Simulation summary

Formula	Space group	Case	Functional	Work function φ [eV]
TaVN₂ (112̄0) surface	P6̄m2	d_slab = 7.2 Å	PBE	4.26
In₂GaAsSb₂ (010) surface	Imm2	d_slab = 13.5 Å	PBE+D3	4.49